## BeZnSi2P4 (I-42m), (211) surface
DFT-r2SCAN results
surface energy: 1.2 J m⁻²